Simulation summary

Within HSE06, copper replacing iron (CuFe) in Fe2MnSnN (space group No. 123) (1/12 substitution) (remark: doubtful: the cell isn't fully relaxed) is found to have a substitution energy E_sub of -0.2 eV.
A neutral Ir-on-Ta antisite in Ta2Ir2Au (space group P4/mbm) (30-atom cell, from the pure elements) was studied in r²SCAN, where its defect formation enthalpy ΔH_f equals 1.2 eV.
A neutral H interstitial in CaIn2SnO6 (space group R3) (30-atom cell) was studied in HSE06, where its theoretical largest gap near E_F equals 2.680 eV and its theoretical energy gap between occupied and unoccupied states equals 0.000 eV.
Within HSEsol, polonium replacing tellurium (PoTe) in a sheet of TeSe2 (1/12 substitution) (remark: doubtful: the cells may differ in a second way, such as a distortion that only some of them made, so their differences needn't come from the stated change) is found to have an E_vac − E_CBM of 3.9 eV.